Calculated properties

## MnRh₃Ga₂ (space group #164), up-up-down-down spin configuration
r²SCAN results
calculated band gap E_g: 0.0 eV

## Pd2Se3 (space group R-3m), at 1 GPa
HSEsol results
calculated band gap E_g: 0.0 eV